Simulation summary

Calculations on VFeIrBe in F-43m, No. 216 with r²SCAN yield a mass per unit volume of 11.26 g cm⁻³, a cohesive energy (E_coh) of 5.47 eV atom⁻¹ and an electronic density of states at the Fermi level N(E_F) of 0.064 per eV per atom.